First-principles data

sX-LDA run on trigonal Cd2HgTe3 [P3m1] finished: calculated energy band gap = 0.57 eV
r2SCAN run on monoclinic RbHBrI [Pm] finished: calculated energy band gap = 4.41 eV
LDA run on AsSeCl [C2/m] finished: calculated energy band gap = 0.83 eV
r2SCAN run on tetragonal IrPd3 [I4/mmm] finished: calculated energy band gap = 0.00 eV
HSE06 run on Ga2AsN [Cm] finished: calculated energy band gap = 1.28 eV
WC run on La2HfN [Immm] finished: calculated energy band gap = 0.00 eV
LC-ωPBE run on ZnAlAsS [R3m], -3.6% biaxial strain in the (0001) plane finished: calculated energy band gap = 6.77 eV
HISS run on monoclinic AlB2AsPSb [Cm] finished: calculated energy band gap = 1.29 eV
OFR2 run on SrCuZn2In [Imm2] finished: calculated energy band gap = 0.00 eV
HSE06 run on rhombohedral Sr2NiCu [R3m] finished: calculated energy band gap = 0.00 eV
GW (G0W0 from PBE) run on Sr2HgO2Cl2 [C2/m] finished: calculated energy band gap = 5.26 eV
HSE06 run on tetragonal Ca2Ni3P4 [P-4m2] finished: calculated energy band gap = 0.00 eV
r2SCAN+D3(BJ) run on orthorhombic Ga2BrCl [Amm2] (remark: doubtful: it relaxed to a cell whose proportions differ from the given one's by over 8%) finished: calculated energy band gap = 0.89 eV
HSE06 run on rhombohedral CdGaPSe [R3m] finished: calculated energy band gap = 1.52 eV
HSEsol run on tetragonal GaAl4As5 [I-4m2] finished: calculated energy band gap = 2.00 eV
SCAN+rVV10 run on trigonal Sn3Se4Te2 [P-3m1] finished: calculated energy band gap = 0.00 eV
HSE06 run on cubic HfAuAl [F-43m], +1% equibiaxial strain in (001), other strain components zero finished: calculated energy band gap = 0.91 eV
HSE12s+SOC run on orthorhombic Ti3WPd2 [Cmmm], at 3 GPa finished: calculated energy band gap = 0.00 eV
evGW0@PBEsol run on LaYCN2O2 [P3m1], at 5 GPa finished: calculated energy band gap = 5.53 eV
rSCAN run on cubic V6RhSi [Pm-3] finished: calculated energy band gap = 0.00 eV
PBEsol+SOC run on rhombohedral NaPrSe2 [R-3m] finished: calculated energy band gap = 0.00 eV
HSE06 run on Cd2TiSe2S2 [Fmm2] finished: calculated energy band gap = 2.11 eV
r2SCAN run on beta-Ga2O3 [C2/m], at 15 GPa finished: calculated energy band gap = 3.53 eV; vs observed: Ga2O3 (β, C2/m) at ambient pressure: band gap = 4.8 eV (298 K)
HISS run on PdIrGe [P63mc] finished: calculated energy band gap = 0.00 eV
mBEEF run on rhombohedral VSn2Se6 [R-3] (remark: not the ground state; doubtful) finished: calculated energy band gap = 0.00 eV
r2SCAN0 run on FeTaO4 [I-4m2], -1.2% biaxial strain in the (001) plane finished: calculated energy band gap = 4.68 eV
r2SCAN+D3(BJ) run on monoclinic SiSe2F5 [C2/m] finished: calculated energy band gap = 0.00 eV
HSE06 run on rhombohedral AgNO3 [R-3c] finished: calculated energy band gap = 3.13 eV
mBJ run on KCdP [P4/nmm] finished: calculated energy band gap = 1.80 eV
r2SCAN+D3(BJ) run on triclinic Hg2SeS [P1] finished: calculated energy band gap = 1.42 eV
r2SCAN run on Cu3AlS4 [I-42m], +0.75% uniaxial strain along [001] finished: calculated energy band gap = 0.00 eV
MS-PBEl run on tetragonal Ta5Cr [P4/mmm] finished: calculated energy band gap = 0.00 eV